Formula	Case	Theory	Remark	⁶⁷Zn NMR quadrupolar coupling parameter C_Q [MHz]
amorphous InGaZnO4	Zn atom (bonded to 5 O; to 4 O without the defect; 3.93 Å from the defect) at interstitial H (charge -1; as a hydroxyl; nearest metals Ga at 2.2 Å, Zn at 2.3 Å, Ga at 2.7 Å, Ga at 2.7 Å and In at 3.0 Å)	HSE06 on r2SCAN geometries	such values missed their lab check; a learned potential made the glass; metals trap two of the electrons, and in HSE06 such forms are almost never as stable as charge +1	27.7
amorphous phase of In-Ga-Zn-O with 3:1:1 cation stoichiometry	Zn atom (bonded to 5 O at 1.91 to 2.25 Å), defect-free, quenched sample 4	HSE06 on r2SCAN geometries	such values missed their lab check; a learned potential made the glass; the sign means little, as η is near 1	18.1
amorphous phase of In-Ga-Zn-O with 1:1:4 cation stoichiometry	Zn atom (bonded to 5 O; to 4 O without the defect; 3.88 Å from the defect) at interstitial H (charge -1; as H on metal; nearest metals Zn at 1.6 Å, Zn at 1.9 Å, Zn at 2.6 Å, Zn at 2.8 Å and Zn at 2.9 Å)	HSE06 on r2SCAN geometries	such values missed their lab check; a learned potential made the glass; usually not the lowest form at this charge; includes a lasting rearrangement of the glass	-13.8
amorphous phase of In-Ga-Zn-O with 1:3:6 cation stoichiometry	Zn atom (bonded to 4 O at 1.92 to 2.01 Å), defect-free, quenched sample 3	HSE06 on r2SCAN geometries	such values missed their lab check; a learned potential made the glass; the sign means little, as η is near 1	-13.8